Computed values

At the r2SCAN molecular dynamics level, one impact of a neutral 14.3 eV Xe atom on adsorbate-free Pt(111) (θ_i = 45° from the normal, impact parameters b_1 = 1.30 Å and b_2 = 0.93 Å (both top-layer Pt), T_s = 0 K) (remark: one trajectory, not a mean) shows a Xe projectile depth at deepest penetration (from the topmost host atom, positive downward) of -1.60 Å, a smallest projectile–Pt internuclear distance during the collision of 2.03 Å and a maximum Pt recoil energy in the slab of 3.80 eV.